Relaxed structures from a DFT study of Mo on In's site next to interstitial F in In2O3 (Ia-3)

They can include metastable forms and reference structures, such as a clean host or a free molecule. Learned potentials proposed many of the starting structures, and made any amorphous part.

A periodic cell (FIn63MoO96, net moment 2 μB), relaxed in r2SCAN:
161
Lattice="-10.1569 0 10.1569 -10.1569 0 -10.1569 0 -10.1569 -10.1569" pbc="T T T"
In -10.506 -10.156 -17.78
O -8.964 -9.049 -16.815
O -11.73 -8.96 -16.354
In -10.161 -7.619 -15.588
In -7.616 -9.814 -15.251
O -13.655 -8.955 -14.114
O -9.028 -8.573 -14.07
O -11.272 -6.648 -14.039
O -6.245 -9.059 -13.708
In -14.884 -10.15 -12.693
In -4.759 -10.152 -12.675
In -9.781 -10.15 -12.728
In -12.679 -7.615 -12.693
In -7.579 -7.61 -12.739
In -10.502 -5.09 -12.685
O -11.266 -9.017 -11.699
O -8.97 -6.275 -11.715
O -8.29 -9.154 -11.491
O -14.099 -8.58 -11.357
O -3.96 -8.582 -11.359
O -6.186 -6.632 -11.363
O -11.281 -3.502 -11.354
O -11.742 -6.256 -11.273
In -10.187 -7.6 -10.439
In -2.546 -9.812 -10.157
In -7.62 -5.418 -10.157
In -12.714 -4.72 -10.154
In -12.705 -9.794 -10.142
In -15.244 -7.62 -9.812
In -5.073 -7.615 -9.824
In -10.161 -2.537 -9.814
F -9.112 -9.167 -9.266
O -16.826 -8.961 -9.053
O -6.601 -9.009 -9.104
O -1.123 -8.588 -8.962
O -11.45 -8.492 -8.958
O -9.064 -6.569 -8.952
O -3.514 -6.268 -9.04
O -13.699 -6.247 -9.04
O -8.588 -3.862 -9.046
O -11.736 -1.197 -9.045
O -14.151 -3.474 -8.945
O -14.091 -9.04 -8.581
O -3.875 -9.038 -8.585
O -16.444 -6.197 -8.585
O -6.287 -6.223 -8.59
O -11.369 -3.955 -8.586
O -8.967 -1.114 -8.588
In -10.468 -10.11 -7.678
In -7.664 -7.66 -7.665
In -17.78 -7.626 -7.623
In -12.75 -7.6 -7.585
In -2.543 -7.617 -7.619
In -14.9 -5.073 -7.621
In -9.826 -5.062 -7.601
In -4.743 -5.081 -7.62
In -12.698 -2.534 -7.612
In -7.621 -2.541 -7.621
O -8.961 -9.065 -6.605
O -11.368 -6.177 -6.628
O -1.203 -6.196 -6.648
O -16.425 -3.978 -6.631
O -6.277 -3.967 -6.646
O -14.037 -1.112 -6.646
O -16.353 -8.586 -6.287
O -6.206 -8.589 -6.301
O -14.138 -6.628 -6.265
O -3.966 -6.647 -6.277
O -9.039 -3.507 -6.267
O -11.271 -1.569 -6.27
O -11.721 -8.952 -6.202
O -18.743 -6.284 -6.193
O -8.589 -6.288 -6.198
O -13.666 -3.875 -6.19
O -3.507 -3.878 -6.196
O -6.65 -1.204 -6.199
In -10.16 -7.618 -5.417
In -15.227 -2.538 -5.408
In -5.076 -2.539 -5.421
In -7.613 -9.825 -5.077
In -12.694 -5.41 -5.067
In -2.543 -5.42 -5.076
In -17.782 -4.744 -5.067
In -7.622 -4.74 -5.077
In -12.691 -0.341 -5.077
In -15.219 -7.632 -4.741
In -5.083 -7.618 -4.746
In -10.155 -2.539 -4.729
O -13.65 -8.961 -3.958
O -16.782 -6.275 -3.977
O -6.647 -6.273 -3.963
O -11.725 -3.871 -3.953
O -1.571 -3.881 -3.959
O -8.573 -1.207 -3.961
O -9.041 -8.59 -3.872
O -11.267 -6.644 -3.872
O -16.351 -3.509 -3.877
O -6.201 -3.492 -3.87
O -14.108 -1.566 -3.872
O -3.982 -1.559 -3.868
O -6.267 -9.041 -3.519
O -14.03 -6.192 -3.505
O -3.882 -6.195 -3.508
O -19.116 -3.981 -3.488
O -8.958 -3.955 -3.493
O -11.343 -1.105 -3.5
In -12.69 -7.62 -2.541
In -7.619 -7.622 -2.545
In -15.566 -5.071 -2.538
In -10.498 -5.082 -2.536
In -5.422 -5.074 -2.54
In -17.774 -2.54 -2.535
In -12.684 -2.527 -2.528
In -7.622 -2.528 -2.514
In -2.55 -2.536 -2.54
O -11.357 -9.05 -1.569
O -8.959 -6.201 -1.572
O -14.031 -3.95 -1.566
O -3.895 -3.947 -1.561
O -16.425 -1.114 -1.572
O -6.359 -1.046 -1.435
O -6.192 -6.652 -1.203
O -11.26 -3.507 -1.196
O -19.199 -1.572 -1.2
O -8.588 -8.964 -1.123
O -11.727 -6.275 -1.11
O -16.804 -3.88 -1.114
O -6.652 -3.875 -1.113
O -9.015 -1.533 -1.128
O -13.652 -1.185 -1.104
O -3.541 -1.192 -1.115
In -10.158 -7.628 -0.347
In -15.232 -2.533 -0.341
In -5.104 -2.523 -0.328
In -7.618 -5.443 -0.005
In -12.696 -4.733 0.004
In -17.781 -0.347 -0.003
Mo -7.712 -0.297 0.045
In -10.142 -2.579 0.355
O -8.583 -3.935 1.127
O -11.675 -1.171 1.113
O -9.051 -6.673 1.197
O -14.112 -3.497 1.202
O -16.357 -1.574 1.194
O -6.282 -1.507 1.153
O -8.866 -1.237 1.549
O -11.355 -3.963 1.577
In -9.813 -5.098 2.541
In -12.68 -2.524 2.544
In -15.594 -0.007 2.537
In -5.418 -0.001 2.538
In -7.589 -2.596 2.555
O -14.033 -1.116 3.512
O -9.041 -3.528 3.894
O -11.245 -1.552 3.863
O -6.633 -1.212 3.964
In -12.684 -0.337 5.071
In -10.16 -2.542 5.419
O -8.586 -1.209 6.195
O -11.359 -1.121 6.646
In -9.814 -0.004 7.613
